compound & system & method & remark & thermochemical reaction threshold ΔE(0 K) [eV] \\
\hline
Cl⁻ + LaCl(NCO)⁺ ion-pair channel of gas-phase LaCl$_2$(NCO) under electron impact & - & B2GP-PLYP-D3(BJ)//ωB97X-D3(BJ) & not checked against measurements & 7.59 \\
the gas-phase ion-pair formation e⁻ + BMe2(iPr) → BMe(iPr)⁺ + CH3⁻ + e⁻ & - & r²SCAN-D4//ωB97X-D3(BJ) & not checked against measurements & 10.14 \\
gas-phase dissociative electron attachment e⁻ + SnMe3(acac) → SnMe2(acac)⁻ (rearranged) + CH3 & acac: acetylacetonato & PBE0-D3(BJ)//ωB97X-D3(BJ) & not checked against measurements & 0.57 \\
gas-phase dissociative electron attachment e⁻ + SiF2(OiPr) → SiF2 + OiPr⁻ & - & CCSD(T)//ωB97X-D3(BJ) & not checked against measurements & 1.14 \\
dissociative ionization of gaseous GeF$_2$I$_2$ into GeF$_2$I + I⁺ + 2 e⁻ by electron impact & - & r²SCAN-D4//ωB97X-D3(BJ) & not checked against measurements & 12.85 \\
gas-phase ion-pair formation e⁻ + Cu(acac)2 → Cu(acac)⁺ + acac⁻ + e⁻ & acac: acetylacetonato & ωB97M-V//ωB97X-D3(BJ) & not checked against measurements & 8.05 \\
the gas-phase dissociative electron attachment e⁻ + AlMe2(dmp) → AlMe(dmp)⁻ + CH3 & dmp: 3-dimethylaminopropyl & r²SCAN-D4//ωB97X-D3(BJ) & not checked against measurements & 3.28 \\
gas-phase dissociative attachment (e + SiF$_2$(SH) → SH⁻ + SiF$_2$) & - & r²SCAN-D4//ωB97X-D3(BJ) & not checked against measurements & -0.13 \\
gas-phase electron-impact dissociative ionization CuI + e⁻ → Cu⁺ + I + 2e⁻ & - & CCSD(T)//ωB97X-D3(BJ) & not checked against measurements; includes a large, rough spin-orbit shift & 10.53 \\
the gas-phase dissociative electron attachment e⁻ + GaMe2(dmp) → GaMe(dmp)⁻ + CH3 & dmp: 3-dimethylaminopropyl & B2GP-PLYP-D3(BJ)//ωB97X-D3(BJ) & not checked against measurements & 2.88 \\
the gas-phase dissociative ionization e⁻ + GaFBr → GaBr + F⁺ + 2 e⁻ & - & PBE0-D3(BJ)//ωB97X-D3(BJ) & not checked against measurements & 20.54 \\
gas-phase ion-pair formation e⁻ + BCl(NEt2) → B(NEt2)⁺ + Cl⁻ + e⁻ & - & CCSD(T)//ωB97X-D3(BJ) & not checked against measurements & 8.19 \\
the gas-phase dissociative electron attachment e⁻ + OsF4 → OsF3⁻ + F & - & ωB97M-V//ωB97X-D3(BJ) & not checked against measurements; a ground state's spin is unsure & 1.57 \\
gas-phase dissociative ionization e⁻ + InEtCl2 → InCl2 + C2H5⁺ + 2 e⁻ & - & B2GP-PLYP-D3(BJ)//ωB97X-D3(BJ) & not checked against measurements & 10.54 \\
Br⁻ + TiCl⁺ ion-pair channel of gas-phase TiClBr under electron impact & - & CCSD(T)//ωB97X-D3(BJ) & not checked against measurements & 8.23 \\
dissociative ionization of gaseous VI$_3$ into VI$_2$ + I⁺ + 2 e⁻ by electron impact & - & r²SCAN-D4//ωB97X-D3(BJ) & not checked against measurements; includes a large, rough spin-orbit shift & 12.74 \\
the gas-phase dissociative electron attachment e⁻ + C2F3Cl → CFCl + CF2⁻ & parent molecule: chlorotrifluoroethylene & B2GP-PLYP-D3(BJ)//ωB97X-D3(BJ) & not checked against measurements & 3.37 \\
the gas-phase ion-pair formation e⁻ + Ge(CH2tBu)Cl3 → GeCl3⁻ + CH2tBu⁺ (rearranged) + e⁻ & - & ωB97M-V//ωB97X-D3(BJ) & not checked against measurements & 5.78 \\
dissociative ionization of gaseous MoClBr$_3$ into MoClBr$_2$ + Br⁺ + 2 e⁻ by electron impact & - & r²SCAN-D4//ωB97X-D3(BJ) & not checked against measurements & 14.93 \\
gas-phase dissociative ionization e⁻ + dmp → (CH3)2NCH2CH2CH⁺ (rearranged) + H + 2 e⁻ & parent molecule: 3-dimethylaminopropyl radical & CCSD(T)//ωB97X-D3(BJ) & not checked against measurements & 9.12 \\
the gas-phase dissociative ionization e⁻ + PO(OMe)2 → P(OMe)2⁺ + O + 2 e⁻ & - & ωB97M-V//ωB97X-D3(BJ) & not checked against measurements & 11.68 \\
gas-phase ion-pair formation e⁻ + ReO(OMe) → ReO⁻ + OCH3⁺ (rearranged) + e⁻ & - & r²SCAN-D4//ωB97X-D3(BJ) & not checked against measurements & 10.60 \\
dissociative electron ionisation of an isolated RhCl(PF₃)₂ molecule giving neutral Rh(PF₃)₂, Cl⁺ and 2 outgoing electrons & - & B2GP-PLYP-D3(BJ)//ωB97X-D3(BJ) & not checked against measurements & 16.58 \\
HOCO⁺ + CH$_3$⁻ channel in the electron-impact ion-pair dissociation of gas-phase AcOH & parent molecule: acetic acid & ωB97M-V//ωB97X-D3(BJ) & not checked against measurements & 12.00 \\
gas-phase dissociative ionization e⁻ + Ir(hfac)(CO)2 → Ir(hfac)(CO) + CO⁺ + 2 e⁻ & hfac: hexafluoroacetylacetonato & B2GP-PLYP-D3(BJ)//ωB97X-D3(BJ) & not checked against measurements & 17.21 \\
gas-phase ion-pair formation e⁻ + SbEt → Sb⁻ + C2H5⁺ + e⁻ & - & CCSD(T)//ωB97X-D3(BJ) & not checked against measurements & 8.94 \\
gas-phase OH⁺ formation via e⁻ + HOCH$_2$CH$_2$OH → CH$_2$CH$_2$OH + OH⁺ + 2e⁻ & parent molecule: ethylene glycol & B2GP-PLYP-D3(BJ)//ωB97X-D3(BJ) & this method's mean absolute error is over its lab check's limit & 16.89 \\
gas-phase dissociative ionization e⁻ + ZrCp2 → ZrCp + Cp⁺ + 2 e⁻ & - & PBE0-D3(BJ)//ωB97X-D3(BJ) & not checked against measurements; a ground state's spin is unsure & 12.97 \\
gas-phase electron–TiHCl collision process yielding the TiCl⁺ fragment ion, a neutral H atom and 2 free electrons & - & ωB97M-V//ωB97X-D3(BJ) & not checked against measurements & 9.76 \\
gas-phase dissociative electron attachment e⁻ + ZnEt2(py) → ZnEt(py) + C2H5⁻ & py: pyridine & ωB97M-V//ωB97X-D3(BJ) & not checked against measurements & 3.00 \\
gas-phase ion-pair formation e⁻ + InMe2(NCO) → InMe(NCO)⁺ + CH3⁻ + e⁻ & - & PBE0-D3(BJ)//ωB97X-D3(BJ) & not checked against measurements & 9.60 \\
the gas-phase dissociative electron attachment e⁻ + RuH2(PF3)4 → RuH(PF3)4⁻ + H & - & r²SCAN-D4//ωB97X-D3(BJ) & not checked against measurements & -0.24 \\